Calculated properties

* Ca7Al13 [P-3m1]: r2SCAN meta-GGA E_form -0.35 eV atom⁻¹